Computed values

monoclinic Pb₄SSeTe₂ (space group Pm); MACE-MPA-0 (machine-learned potential); average volume per atom: 32.7 Å^3/atom